Simulation summary

Mg₂SnGeO₆ (R3), substitutional Sb impurity at the Mg site (Sb_Mg) (site 2 of 2), 1 out of 8 | PBEsol | cell length a: 5.218 angstrom | c: 14.04 angstrom | doped-site bond distance d_avg, averaged over the 6 nearest neighbours: 2.285 angstrom | change in average atomic volume: 4.709 %